## tetragonal intermetallic MgHfPd6 in No. 123
r2SCAN results
5d-projected local density of states at the Fermi level per eV per hafnium atom: 0.49
4d-projected local density of states at the Fermi level per eV per palladium atom: 0.59

## monoclinic Nb2V4Co3N3 (niobium vanadium cobalt nitride) in No. 15
r2SCAN results
4d-projected local density of states at the Fermi level per eV per niobium atom: 0.75
3d-projected local density of states at the Fermi level per eV per vanadium atom: 0.91
3d-projected local density of states at the Fermi level per eV per cobalt atom: 0.71
2p-projected local density of states at the Fermi level per eV per nitrogen atom: 0.094